First-principles data

AuCu3-type UGe3 by r2SCAN => PDOS(EF) of uranium 6d orbitals per eV per atom of U 0.25, PDOS(EF) of uranium 5f orbitals per eV per atom of U 1.87, PDOS(EF) of germanium 4s orbitals per eV per atom of Ge 0.046, PDOS(EF) of germanium 4p orbitals per eV per atom of Ge 0.24
CaCo2Ga3 (Cmcm) by r2SCAN => PDOS(EF) of calcium 3d orbitals per eV per atom of Ca 0.28, PDOS(EF) of cobalt 3d orbitals per eV per atom of Co 0.87, PDOS(EF) of gallium 4s orbitals per eV per atom of Ga 0.029, PDOS(EF) of gallium 4p orbitals per eV per atom of Ga 0.29
HfZr4Rh (C2/m) by r2SCAN => PDOS(EF) of hafnium 5d orbitals per eV per atom of Hf 0.65, PDOS(EF) of zirconium 4d orbitals per eV per atom of Zr 0.83, PDOS(EF) of rhodium 4d orbitals per eV per atom of Rh 0.32
AgAu5 (Cm) by r2SCAN => PDOS(EF) of silver 4d orbitals per eV per atom of Ag 0.043, PDOS(EF) of gold 5d orbitals per eV per atom of Au 0.085
Ni3Pt2Cu3 (Pmmm) by r2SCAN => PDOS(EF) of nickel 3d orbitals per eV per atom of Ni 1.10, PDOS(EF) of platinum 5d orbitals per eV per atom of Pt 0.43, PDOS(EF) of copper 3d orbitals per eV per atom of Cu 0.22
Pr6Mg23C (Fm-3m) by r2SCAN => PDOS(EF) of praseodymium 5d orbitals per eV per atom of Pr 1.69, PDOS(EF) of carbon 2p orbitals per eV per atom of C 0.15
CoNb2Se6 (C2/m) by r2SCAN+rVV10 => PDOS(EF) of cobalt 3d orbitals per eV per atom of Co 0.29, PDOS(EF) of niobium 4d orbitals per eV per atom of Nb 0.16, PDOS(EF) of selenium 4p orbitals per eV per atom of Se 0.078
Sr3Zn6Sn5 (Pmmn) by r2SCAN => PDOS(EF) of strontium 4d orbitals per eV per atom of Sr 0.39, PDOS(EF) of zinc 3d orbitals per eV per atom of Zn 0.011, PDOS(EF) of tin 5s orbitals per eV per atom of Sn 0.028, PDOS(EF) of tin 5p orbitals per eV per atom of Sn 0.46
EuGa2O(BO3)2 (C2) by r2SCAN => PDOS(EF) of europium 5d orbitals per eV per atom of Eu 0.003, PDOS(EF) of europium 4f orbitals per eV per atom of Eu 1.21, PDOS(EF) of gallium 4s orbitals per eV per atom of Ga 0.002, PDOS(EF) of gallium 4p orbitals per eV per atom of Ga 0.001, PDOS(EF) of boron 2p orbitals per eV per atom of B 0.001, PDOS(EF) of oxygen 2p orbitals per eV per atom of O 0.001
Sc2Ti4Sn3C3 (C2/c) by r2SCAN => PDOS(EF) of scandium 3d orbitals per eV per atom of Sc 0.36, PDOS(EF) of titanium 3d orbitals per eV per atom of Ti 0.65, PDOS(EF) of tin 5s orbitals per eV per atom of Sn 0.021, PDOS(EF) of tin 5p orbitals per eV per atom of Sn 0.17, PDOS(EF) of carbon 2p orbitals per eV per atom of C 0.041
Ga4Bi3As (R3m) by r2SCAN+rVV10 => PDOS(EF) of gallium 4s orbitals per eV per atom of Ga 0.012, PDOS(EF) of gallium 4p orbitals per eV per atom of Ga 0.033, PDOS(EF) of bismuth 6s orbitals per eV per atom of Bi 0.002, PDOS(EF) of bismuth 6p orbitals per eV per atom of Bi 0.10, PDOS(EF) of arsenic 4s orbitals per eV per atom of As 0.014, PDOS(EF) of arsenic 4p orbitals per eV per atom of As 0.037
Ba2NiAuN (P4/mmm) by r2SCAN => PDOS(EF) of barium 5d orbitals per eV per atom of Ba 0.43, PDOS(EF) of nickel 3d orbitals per eV per atom of Ni 0.57, PDOS(EF) of gold 5d orbitals per eV per atom of Au 0.024, PDOS(EF) of nitrogen 2p orbitals per eV per atom of N 0.28
Sr2PdPt2 (Immm) by r2SCAN => PDOS(EF) of strontium 4d orbitals per eV per atom of Sr 0.22, PDOS(EF) of palladium 4d orbitals per eV per atom of Pd 0.46, PDOS(EF) of platinum 5d orbitals per eV per atom of Pt 0.34
Sc2MoGe2 (P4/mbm) by r2SCAN => PDOS(EF) of scandium 3d orbitals per eV per atom of Sc 0.39, PDOS(EF) of molybdenum 4d orbitals per eV per atom of Mo 0.75, PDOS(EF) of germanium 4s orbitals per eV per atom of Ge 0.002, PDOS(EF) of germanium 4p orbitals per eV per atom of Ge 0.052
ZrCrP (P4/nmm) by r2SCAN => PDOS(EF) of zirconium 4d orbitals per eV per atom of Zr 0.63, PDOS(EF) of chromium 3d orbitals per eV per atom of Cr 0.57, PDOS(EF) of phosphorus 3p orbitals per eV per atom of P 0.097
Sc2GeAs (R-3m) by r2SCAN => PDOS(EF) of scandium 3d orbitals per eV per atom of Sc 0.42, PDOS(EF) of germanium 4s orbitals per eV per atom of Ge 0.005, PDOS(EF) of germanium 4p orbitals per eV per atom of Ge 0.73, PDOS(EF) of arsenic 4s orbitals per eV per atom of As 0.004, PDOS(EF) of arsenic 4p orbitals per eV per atom of As 0.085
Fe12CoGe3 (Pm-3m) by r2SCAN => PDOS(EF) of iron 3d orbitals per eV per atom of Fe 0.73, PDOS(EF) of cobalt 3d orbitals per eV per atom of Co 0.13, PDOS(EF) of germanium 4s orbitals per eV per atom of Ge 0.043, PDOS(EF) of germanium 4p orbitals per eV per atom of Ge 0.24
LaMg2Ga2 (P4/mmm) by r2SCAN => PDOS(EF) of lanthanum 5d orbitals per eV per atom of La 1.01, PDOS(EF) of lanthanum 4f orbitals per eV per atom of La 0.099, PDOS(EF) of gallium 4s orbitals per eV per atom of Ga 0.052, PDOS(EF) of gallium 4p orbitals per eV per atom of Ga 0.44
Sr3Pt2Sb3 (Cmcm) by r2SCAN+rVV10 => PDOS(EF) of strontium 4d orbitals per eV per atom of Sr 0.18, PDOS(EF) of platinum 5d orbitals per eV per atom of Pt 0.26, PDOS(EF) of antimony 5s orbitals per eV per atom of Sb 0.025, PDOS(EF) of antimony 5p orbitals per eV per atom of Sb 0.31
CaCu6Al6 (Immm) by r2SCAN => PDOS(EF) of calcium 3d orbitals per eV per atom of Ca 0.48, PDOS(EF) of copper 3d orbitals per eV per atom of Cu 0.097, PDOS(EF) of aluminum 3p orbitals per eV per atom of Al 0.28
VFeRu (P-3m1) by r2SCAN => PDOS(EF) of vanadium 3d orbitals per eV per atom of V 0.74, PDOS(EF) of iron 3d orbitals per eV per atom of Fe 0.37, PDOS(EF) of ruthenium 4d orbitals per eV per atom of Ru 0.25
BiAs (Fm-3m) by r2SCAN+rVV10 => PDOS(EF) of bismuth 6s orbitals per eV per atom of Bi 0.004, PDOS(EF) of bismuth 6p orbitals per eV per atom of Bi 0.043, PDOS(EF) of arsenic 4s orbitals per eV per atom of As 0.002, PDOS(EF) of arsenic 4p orbitals per eV per atom of As 0.023
Y3Co2Sn7 (Cmmm) by r2SCAN => PDOS(EF) of yttrium 4d orbitals per eV per atom of Y 0.59, PDOS(EF) of cobalt 3d orbitals per eV per atom of Co 0.99, PDOS(EF) of tin 5s orbitals per eV per atom of Sn 0.064, PDOS(EF) of tin 5p orbitals per eV per atom of Sn 0.28
La6Co2Ru (C2/m) by r2SCAN => PDOS(EF) of lanthanum 5d orbitals per eV per atom of La 0.72, PDOS(EF) of lanthanum 4f orbitals per eV per atom of La 0.066, PDOS(EF) of cobalt 3d orbitals per eV per atom of Co 0.30, PDOS(EF) of ruthenium 4d orbitals per eV per atom of Ru 0.17